Simulation summary

* β-Si3N4(0001) with a mixed termination of 6.0 NH and 6.0 F per nm², etch step (*N)2(*NH)SiF + HF(g) + H2O(g) → (*N)(*NH)SiF2 + *NH + H2O(g) (HF breaking the Si-N back bond (to *N), with H2O as the proton's relay), simulation cell of 1.50 nm²: r2SCAN+rVV10 change in zero-point energy from the adsorbed reactant to the transition state -0.04 eV, vibrational zero-point correction to the saddle-point energy relative to the infinitely separated reactants 0.12 eV, zero-point energy correction to the co-adsorption energy of the two reactant molecules 0.16 eV, zero-point contribution to ΔE_rxn from separated reactants to separated products 0.12 eV